## CsCl-type PbSe
r2SCAN+rVV10 results
CIELAB lightness L*: 76
CIELAB red-green coordinate a*: -5
CIELAB b*: -2
chroma in the CIE L*a*b* colour space: 5

## tetragonal intermetallic Ti$_{5}$CrFe$_{4}$ (space group P4/mmm)
DFT-r2SCAN results
CIELAB lightness L*: 80
CIELAB red-green coordinate a*: 1
CIELAB b*: -1
chroma in the CIE L*a*b* colour space: 1

## cubic intermetallic BaIrZn$_{3}$ (space group Pm$\bar{3}$m)
DFT-r2SCAN results
CIELAB lightness L*: 62
CIELAB red-green coordinate a*: -5
CIELAB b*: -8
chroma in the CIE L*a*b* colour space: 9

## orthorhombic intermetallic BaAg$_{7}$Al$_{5}$ (space group Imm2)
DFT-r2SCAN results
CIELAB lightness L*: 85
CIELAB red-green coordinate a*: -1
CIELAB b*: 2
chroma in the CIE L*a*b* colour space: 2

## Pt2GaSi (space group Pmmn)
DFT-r2SCAN results
CIELAB lightness L*: 79
CIELAB red-green coordinate a*: -2
CIELAB b*: 4
chroma in the CIE L*a*b* colour space: 4

## tetragonal AgF$_{2}$MnSe (space group P4/mmm)
DFT-r2SCAN results
CIELAB lightness L*: 50
CIELAB red-green coordinate a*: 50
CIELAB b*: 25
chroma in the CIE L*a*b* colour space: 56

## orthorhombic barium rhodium arsenide BaRhAs$_{2}$ (space group Cmcm)
DFT-r2SCAN results
CIELAB lightness L*: 73
CIELAB red-green coordinate a*: -1
CIELAB b*: 3
chroma in the CIE L*a*b* colour space: 3

## rhombohedral ordered AuIn$_{0.5}$Al$_{0.5}$ (space group R$\bar{3}$m)
DFT-r2SCAN results
CIELAB lightness L*: 92
CIELAB red-green coordinate a*: -1
CIELAB b*: 3
chroma in the CIE L*a*b* colour space: 3

## hexagonal hafnium indium aluminum nitride Hf$_{4}$InAlN$_{2}$ (space group P$\bar{6}$m2)
DFT-r2SCAN results
CIELAB lightness L*: 75
CIELAB red-green coordinate a*: 2
CIELAB b*: -6
chroma in the CIE L*a*b* colour space: 7

## rhombohedral intermetallic BaMg$_{2}$Zn$_{2}$Sn$_{2}$ (space group R$\bar{3}$m)
DFT-r2SCAN results
CIELAB lightness L*: 81
CIELAB red-green coordinate a*: -1
CIELAB b*: -3
chroma in the CIE L*a*b* colour space: 3

## Sr2GaAl7 (space group P-4m2)
DFT-r2SCAN results
CIELAB lightness L*: 82
CIELAB red-green coordinate a*: 1
CIELAB b*: -4
chroma in the CIE L*a*b* colour space: 5

## hexagonal intermetallic Sr$_{3}$Rh$_{4}$Al$_{12}$ (space group P6$_{3}$/mmc)
DFT-r2SCAN results
CIELAB lightness L*: 74
CIELAB red-green coordinate a*: -3
CIELAB b*: -6
chroma in the CIE L*a*b* colour space: 6

## tetragonal intermetallic Mg$_{5}$Pt$_{4}$In (space group P4/mmm)
DFT-r2SCAN results
CIELAB lightness L*: 87
CIELAB red-green coordinate a*: 0.00
CIELAB b*: 5
chroma in the CIE L*a*b* colour space: 5

## tetragonal intermetallic Y$_{5}$IrAu$_{4}$ (space group P4/mmm)
DFT-r2SCAN results
CIELAB lightness L*: 68
CIELAB red-green coordinate a*: 5
CIELAB b*: 8
chroma in the CIE L*a*b* colour space: 10

## orthorhombic intermetallic Ca$_{2}$Pd$_{2}$Bi (space group Immm)
DFT-r2SCAN results
CIELAB lightness L*: 77
CIELAB red-green coordinate a*: -2
CIELAB b*: 8
chroma in the CIE L*a*b* colour space: 8

## rhombohedral strontium molybdenum sulfide SrMo$_{6}$S$_{8}$ (space group R$\bar{3}$)
DFT-r2SCAN results
CIELAB lightness L*: 72
CIELAB red-green coordinate a*: -5
CIELAB b*: 4
chroma in the CIE L*a*b* colour space: 7

## tetragonal nickel gallium silicide Ni$_{2}$GaSi (space group P4/mmm)
DFT-r2SCAN results
CIELAB lightness L*: 78
CIELAB red-green coordinate a*: -1
CIELAB b*: 6
chroma in the CIE L*a*b* colour space: 6

## K2GdIrO6 (space group Fm-3m)
DFT-r2SCAN results
CIELAB lightness L*: 68
CIELAB red-green coordinate a*: -10
CIELAB b*: 5
chroma in the CIE L*a*b* colour space: 11

## trigonal calcium scandium nickel phosphide CaScNi$_{2}$P$_{2}$ (space group P$\bar{3}$m1)
DFT-r2SCAN results
CIELAB lightness L*: 71
CIELAB red-green coordinate a*: -6
CIELAB b*: 4
chroma in the CIE L*a*b* colour space: 7

## hexagonal intermetallic ZrZnAl (space group P$\bar{6}$m2)
DFT-r2SCAN results
CIELAB lightness L*: 74
CIELAB red-green coordinate a*: 1
CIELAB b*: 6
chroma in the CIE L*a*b* colour space: 6

## tetragonal intermetallic Pt$_{12}$ZnIn$_{3}$ (space group P4/mmm)
DFT-r2SCAN results
CIELAB lightness L*: 86
CIELAB red-green coordinate a*: -4
CIELAB b*: 6
chroma in the CIE L*a*b* colour space: 7

## Zr2Cu2Ag (space group P4/mbm)
DFT-r2SCAN results
CIELAB lightness L*: 75
CIELAB red-green coordinate a*: 3
CIELAB b*: -3
chroma in the CIE L*a*b* colour space: 4

## tetragonal lithium thorium iridium silicide LiTh$_{2}$Ir$_{4}$Si$_{3}$ (space group P$\bar{4}$m2)
DFT-r2SCAN results
CIELAB lightness L*: 74
CIELAB red-green coordinate a*: 0.00
CIELAB b*: -1
chroma in the CIE L*a*b* colour space: 1

## tetragonal intermetallic MgPd$_{3}$ (space group I4/mmm)
DFT-r2SCAN results
CIELAB lightness L*: 81
CIELAB red-green coordinate a*: -1
CIELAB b*: 1
chroma in the CIE L*a*b* colour space: 1